Calculated properties

hexagonal Zr5AlSb3 (P6_3/mcm, No. 193), aluminum-site tin, 1-in-4 replacement | vdW-DF2 (remark: doubtful: it includes the strain energy of another functional's geometry) | energy of substitution: 0.8 eV
tetragonal Ti5Se4 (I4/m, No. 87), titanium-site lead (7-fold site), 1-in-15 replacement | PET-OMat-S (machine-learned potential) | energy of substitution: 3.5 eV
hexagonal TiIr3 (P6_3/mmc, No. 194), titanium-site molybdenum, 1-in-6 replacement | r2SCAN+SOC | energy of substitution: 0.9 eV
orthorhombic Pt3Si, platinum-site cobalt (site 2 of 2), 1-in-24 replacement | MACE-MPA-0 (machine-learned potential) | energy of substitution: 0.6 eV
SC16 GaAs (Pa-3), Be substituting for Ga, 1 in 32 | GAM (remark: doubtful: it includes the strain energy of another functional's geometry) | energy of substitution: 1.7 eV
Sc5RhAg4 (P4/mmm), Ta substituting for Sc (next to 8 Ag), 1 in 20 | DFT-r2SCAN | energy of substitution: 2.2 eV
tetragonal YCu2BiO2Se2 (P4mm, No. 99), selenium-site phosphorus (site 1 of 2), 1-in-8 replacement | N12 | energy of substitution: 1.0 eV
tetragonal La2CoPd3Ge4 (P4mm, No. 99), lanthanum-site calcium (18-fold site), 1-in-8 replacement | DFT-HSE06 | energy of substitution: 1.2 eV
tetragonal MgLa2Si2 (P4/mbm, No. 127), lanthanum-site barium, 1-in-12 replacement | BEEF-vdW (remark: doubtful: it includes the strain energy of another functional's geometry) | energy of substitution: 1.3 eV
tetragonal AgGa6 (P4/mmm, No. 123), gallium-site tin (12-fold site), 1-in-24 replacement | vdW-DF3-opt2 (remark: doubtful: it includes the strain energy of another functional's geometry) | energy of substitution: 0.2 eV
tetragonal AgCu2PS4 (I-42m, No. 121), copper-site mercury, 1-in-8 replacement | DFT-HSE06 (remark: doubtful: it includes the strain energy of another functional's geometry) | energy of substitution: 2.4 eV
triclinic Nb2W2Se7Te (P1, No. 1), selenium-site arsenic (site 3 of 7), 1-in-14 replacement | optB88-vdW (remark: doubtful: it includes the strain energy of another functional's geometry) | energy of substitution: 1.5 eV